| compound | symmetry | system | functional | remark | result |
|---|---|---|---|---|---|
| gaseous AsEt | - | name: ethylarsenic | CCSD(T)//ωB97X-D3(BJ) | not checked against measurements | vertical ionization potential 8.57 eV; vertical electron affinity 0.73 eV; AEA 0.81 eV; vertical detachment energy of the anion 0.79 eV |
| rock-salt magnesium monoxide | - | interstitial Ga (Gaᵢ) diffusion, path: the lowest for long-range travel, charge +1 | r2SCAN | a rival form or path lies close; not checked against measurements | migration volume ΔVm = ∂Em/∂P 2.9 Å³; minimum ∂Em/∂ε_biax over orientations, (001) plane, tensile strain positive -213 meV/%; dE_m/dε for in-plane biaxial strain, (001) plane (ε > 0 in tension, max. over orientations) 43 meV/%; lowest (signed) strain coefficient of the migration energy among orientations, under uniaxial tension along [110] -157 meV/%; maximum strain derivative of the migration barrier over orientations, uniaxial stress along [110] (tensile strain positive) 21 meV/% |
| a single Ru adatom at a close-packed step of Ir(100) | - | - | RPBE | the same calculation in r2SCAN+rVV10 missed its lab check on barriers; functionals disagree on its spin | activation energy for adatom hopping on the upper terrace 1.010 eV; energy barrier for hops parallel to the step, at its lower edge 0.949 eV; hopping barrier for interlayer transport down the step, measured from the upper-edge site 1.311 eV; ΔEES for the hopping mechanism, ETS(descent) − ETS(terrace) 0.337 eV; activation energy for step descent via the exchange mechanism, starting at the upper edge 1.153 eV; additional step-edge barrier for exchange descent, taken as descent saddle energy minus terrace saddle energy 0.178 eV |
| first transition state in the aqueous cleavage of the Si-O bond of Si(OSiH3)(CH3)2-OSiH3 (a cluster model of a low-k organosilicate) by water | - | 3 further explicit waters, in pure water, associative path; at this point: Si-O forms | ωB97M-V/SMD//B3LYP-D4 | - | Wiberg bond order between the central Si and the leaving O 0.56; partial charge on the central Si from IAO population analysis 1.67 e; IAO charge on the leaving O -1.00 e; Si-O Wiberg bond order (forming bond) 0.41 |
| gas-phase reaction Ni(MeCp)2 + HF → Ni(MeCp)F + MeCpH | - | - | transition-state theory on ωB97M(2)//PBE0-D3(BJ) | not checked against measurements; far from the other functionals; the barrier from the reactants' complex may be much higher | log10 of the reaction frequency per molecule (s⁻¹) in 100 Pa of co-reactant at 200 °C -7.5; log10 of the reaction frequency per molecule (s⁻¹) in 100 Pa of co-reactant at 300 °C -5.7; log10 of the reaction frequency per molecule (s⁻¹) in 100 Pa of co-reactant at 400 °C -4.4 |
| amorphous InGaZnO₄ | - | Zn atom (bonded to 5 O at 1.95 to 2.18 Å), pristine, quenched model 4 | r2SCAN | such values missed their lab check; a learned potential made the glass | ⁶⁷Zn NQCC (C_Q) -16.2 MHz; electric field gradient asymmetry parameter 0.64 |
| reactant-side complex (gas-phase protolysis, NiCl₂ + HCOOH → Ni(HCOO)Cl + HCl) | - | triplet multiplicity | PBE0-D3(BJ)//ωB97X-D3(BJ) | not checked against measurements | enthalpy change from the free reactants at 298 K -101.4 kJ mol⁻¹ |
| quartz (silicon(IV) oxide) | P3₂21 | complex of a N dopant on an O site and an Al dopant on a Si site, charge +1, spin 1/2, about C1 symmetry, nucleus: Si with 4 O at 1.59 to 1.65 Å, 4.19 Å from the atom with the most spin | PBEsol on HSE06 geometries | - | Voronoi atomic spin population ρ 0.002 electrons |
| gas-phase electron-impact dissociative ionization Ta(OH) + e⁻ → Ta⁺ + OH + 2e⁻ | - | - | r2SCAN-D4//ωB97X-D3(BJ) | not checked against measurements; an atom's spin-orbit lowering may be too small | thermochemical threshold Eth(0 K) 12.01 eV |
| pristine (100) surface of TiN | - | reaction [C5H4N]* + MoO2Cl2 → Cl* + [C5H4N]MoO2Cl* at a full inhibitor layer of pyridine (bound by pyridine → C5H4N* + ½ H2; 4.5 per nm²), less one molecule per cell,, lateral cell area: 1.78 nm² | rev-vdW-DF2//r2SCAN+rVV10 | not checked against measurements; in the adsorbed product the ligand only bridges to the surface | ΔEr for forming the adsorbed products from the non-interacting reactants -0.54 eV |
| AlH₂(CF₃)⁻(g) → AlH₂(g) + CF₃⁻(g) | - | - | ωB97M-V//ωB97X-D3(BJ) | not checked against measurements | fragmentation energy at 0 K 2.61 eV |
| lone Hf ad-atom on Ru(0001) | - | - | r2SCAN+rVV10 | - | shortest interatomic distance to Ru at the equilibrium adsorption site (lowest in energy) 2.48 Å; perpendicular height over the clean surface's highest atom, in the most favorable site 1.90 Å; net Bader charge at the lowest-energy adsorption site 1.17 e; magnitude of the Hirshfeld atomic spin population N↑ − N↓ of the adatom at the minimum-energy site 0.00 μ_B; energy in the hcp hollow less that in the fcc hollow -0.347 eV |
| amorphous mixed oxide of indium, gallium and zinc in the atomic proportions 2:1:2 | - | Zn atom (bonded to 4 O at 1.93 to 2.05 Å), pristine, quenched model 4 | r2SCAN with semicore states | such values missed their lab check; a learned potential made the glass; the sign means little, as η is near 1 | ⁶⁷Zn NQCC (C_Q) -18.1 MHz |
| amorphous Al₂O₃ with 7.2 F atoms/nm² | - | F atom (in F6Mo; bonded to Mo, and to Al of the surface; one of 4 alike) of reacted MoF6 (turned into F6MoO (with O from the slab, on Al)), coverage = 0.90/nm2 | HSE06 ΔSCF on r2SCAN+rVV10 geometries | not checked against measurements; one small patch, and a learned potential made the glass; the surface is metastable, as it has a lower form; other products may be lower | F 1s core-level shift (CLS) from the line of F bound to Mo in gas-phase MoF₆ -0.57 eV |
| •Si≡Si3 defect near the HfSiO₄/Si(001) interface | - | 0.5 Å into the Si from interface 2, the lower (001) face of Si against HfSiO4, total charge 0, reaction: Si-H → bare Si + H in a nearby bond | r2SCAN + harmonic transition-state theory | one path at one site in one model; only H's modes are counted; no tunnelling; the same calculation in HSE06 missed its lab check | KIE (kH/kD) of the forward reaction at 125 °C 1.8; KIE (kH/kD) of the forward reaction at 400 °C 1.6; kH/kD for the reverse reaction at 125 °C 1.8; kH/kD for the reverse reaction at 400 °C 1.6 |
| Br atom loss from gaseous BrNO to form NO | - | - | B2GP-PLYP-D3(BJ)//ωB97X-D3(BJ) | not checked against measurements | bond dissociation energy at 0 K 1.06 eV |
| V_Si near the SiO₂/Si₀.₇₅Ge₀.₂₅(001) interface (Si₀.₇₅Ge₀.₂₅ pseudomorphic to Si) | - | in Si₀.₇₅Ge₀.₂₅, 2.0 Å from interface 2, bonded to 4 Si atoms | HSE06 | one site in one model; the carrier is trapped on other atoms nearby | net spin moment, q = +1 1 μ_B; minimum Si–Si distance across the vacancy (q = +1) 2.32 Å; largest atomic Hirshfeld spin population, on Si, charge state +1 0.45 μ_B |
| ionization of [In(C₂H₇O₇P₂)(H₂O)₄]²⁺ in water to H⁺ and the conjugate base [In(C₂H₆O₇P₂)(H₂O)₄]⁺ | - | ligand, in any protonation state: 1-hydroxyethane-1,1-diphosphonate | PBE0-D3(BJ)/SMD//B3LYP-D4 with 12 explicit outer waters | the same calculation in ωB97M-V/SMD missed its lab check; the method's mean absolute error on like measurements is 2.2 log units | pKa (25 °C) -0.9 |
| TiO₂:Al (rutile, 2 Al_Ti + 1 V_O in 8 f.u.) | - | most energetically favorable configuration examined, (001) film with +2% biaxial misfit strain, symmetry Cm | r2SCAN+rVV10 | not checked against measurements | fraction of O character at the top of the valence band 0.97; relative contribution of Ti orbitals to the CB edge 0.89; relative contribution of O orbitals to the CB edge 0.09 |
| diamond (111) face with all top-layer carbon atoms singly terminated by hydrogen | - | band of the rock of CH3 bonded to Si (mixed with the motion of the slab's own bonds; the higher in wavenumber of 2 such; 3 modes per cell) at the reacting site after the step C-H* + SiMe3(NMe2) → C-SiMe3* + HNMe2, lateral cell size 0.9 nm² | r2SCAN+rVV10 | not checked against measurements; the product may have lower forms; less sure, as it couples to atoms that were held | absolute IR intensity A per cell (E-field perpendicular to the surface) 31 km/mol |
| the reaction MoF6(g) + SiH2I2(g) → Mo(s) + SiF4(g) + 2 HF(g) + 2 I(g) | - | - | rev-vdW-DF2 | this method missed its lab check, putting depositions too far uphill | ZPE-uncorrected reaction energy (electronic energies only) -0.13 eV; thermodynamic driving force as ΔG of reaction at 200 °C, each gas at 1 bar -1.65 eV; thermodynamic driving force as ΔG of reaction at 300 °C, each gas at 1 bar -1.99 eV; thermodynamic driving force as ΔG of reaction at 400 °C, each gas at 1 bar -2.32 eV |
| aqueous conversion of [Al(C6H8N3O2)(H2O)3]²⁺ (octahedral, singlet, ligand bound by 1 amine N, 1 carboxyl O and 1 ring N, protonated at ring N) to [Al(C6H10N3O2)(OH)2(H2O)2]²⁺ (trigonal bipyramidal, singlet, ligand bound by 1 carboxyl O, protonated at amine N and ring N ×2) | - | balanced by liquid water; ligand, in any protonation state: L-histidinate | ωB97M-V/SMD//B3LYP-D4 with 12 explicit outer waters and a learned potential's vibrations | not checked against measurements; unsure by about 10 kJ/mol | change in standard Gibbs free energy at 25 °C 33.0 kJ mol⁻¹ |
| monolayer h-BN | - | etch step ClF3(g) → ClF2 (near the surface, with no covalent bond to it) + F (on 1 B), where the ClF2 is held as an anion (ClF3 breaking its Cl-F bond), periodic slab with a lateral area of 1.35 nm² | r2SCAN+rVV10 | - | Δμz per cell (surface with adsorbed products − initial surface, z pointing out of the surface) -0.90 e Å |
| β-Si3N4 | P63/m | Y on Si's site, net spin 2 μB at charge +1 and 1 μB at charge 0 | HISS | it has rearranged away from the named sites | ΔQ (+1/0) 1.46 amu^½ Å; ΔR_max between charge states +1 and 0 0.15 Å |
| amorphous mixed oxide of indium, gallium and zinc in the atomic proportions 5:1:3 | - | O atom (bonded to 3 In and 1 Ga; 3.72 Å from the defect) at interstitial H (charge +1; as a hydroxyl; nearest metals Zn at 2.4 Å, In at 2.5 Å, In at 2.8 Å, In at 3.0 Å and In at 3.1 Å) | r2SCAN | not checked against measurements; a learned potential made the glass; without the cell's charged background, about 0.2 eV higher per unit of positive charge; with the core hole its sign may differ | initial-state O 1s core-level binding energy shift relative to the O average in the defect-free film 0.10 eV; initial-state O 1s core-level shift (CLS) from the same atom's binding energy in the pristine structure 0.07 eV |
| HCl adsorbed on Si-terminated CoSi2(111) precovered with 2.0 Co(Cp) per nm² | - | simulation cell of 1.49 nm² in the surface plane | rev-vdW-DF2 | this method missed its lab check on clean surfaces | Ead (negative = bound) -0.61 eV |
| gas-phase dissociative electron attachment e⁻ + Mo(O)EtCl → Mo(O)Et⁻ + Cl | - | - | PBE0-D3(BJ)//ωB97X-D3(BJ) | not checked against measurements; a ground state's spin is unsure | thermochemical threshold Eth(0 K) 3.71 eV |
| disordered RuO₂/Ru(0001) with 3.8 OH nm⁻², a stand-in for ruthenium's native oxide | - | reaction O-H* + Hf(NMe2)4 → O-Hf(NMe2)3* + HNMe2 (Hf(NMe2)4 = tetrakis(dimethylamido)hafnium), at a gas pressure of 10 Pa, in a 1.57 nm² simulation cell | transition-state theory on r2SCAN+rVV10 | this method missed its lab check on sticking probabilities; a structure isn't fully relaxed; includes a change of the surface's moments; includes a rearrangement of the surface; one patch of a glass that a learned potential made | Arrhenius activation energy referenced to the adsorbed state at 250 °C 0.48 eV; log10 of the first-order pre-exponential factor for reaction of the adsorbed species in s⁻¹ at 250 °C 13.6; log k (base 10, k in s⁻¹) for the surface reaction from the adsorbed state at 250 °C 8.9 |
| shorted MIM capacitor with a wurtzite Al₀.₆₇Sc₀.₃₃N(0001) dielectric and Rh(110) electrodes | - | 8 cation planes thick, ordered alloy with zigzag chains of the rarer cation, fcc Rh strained to fit the film, abrupt single-domain model, at the interface that the polarization points away from | r2SCAN+rVV10 | not checked against measurements; the electrode is strained by up to 5.0% | areal density of contacts between aluminum in the film and rhodium in the electrode 12.1 per nm²; shortest distance from a film aluminum atom to an electrode rhodium atom 2.71 Å; mean interfacial bond length between film Al and electrode Rh 2.95 Å |
| gas-phase reaction SnCl3(NEtMe) → SnCl3(NHMe) + C2H4 | - | - | transition-state theory on ωB97M-V//PBE0-D3(BJ) | not checked against measurements | log10 of the first-order rate coefficient at the high-pressure limit, in s⁻¹, at 200 °C -19.0; log10 of the first-order rate coefficient at the high-pressure limit, in s⁻¹, at 300 °C -13.3; log10 of the first-order rate coefficient at the high-pressure limit, in s⁻¹, at 400 °C -9.3 |
| W(110)/a-HfO₂/W(110) (+6.2 O/nm²) | - | O atom (bonded to 3 Hf at 2.02 to 2.07 Å; 4.0 Å into the amorphous HfO2 from the electrode's outer plane) in a stack | LAK ΔSCF on r2SCAN geometries | atoms' shifts narrowly missed their lab check; one small model of the interface; the stack has a lower, rebuilt form; the shift's zero is unsure by a few tenths of an eV | ΔBE(O 1s) vs. the mean in amorphous HfO₂ at 3–5.5 Å from the metal 0.09 eV |
| FSG (SiOF) with 7 at.% F (modeled as Si₃₆F₈O₆₈) | - | one H2 molecule, at the bottleneck of one cell, in a ring of 8 Si and 8 O atoms, centered 1.83 Å from the nearest atom of the unperturbed glass, shortest contact H–F 2.09 Å | PBE0-D3(BJ) on r2SCAN+rVV10 geometries | not checked against measurements; the glass is a bond-switching model | permeation barrier (highest point on the lowest-barrier path through the glass, relative to the free gas) 0.38 eV; bottleneck energy of the easiest diffusion path through the glass, relative to the most stable site 0.52 eV |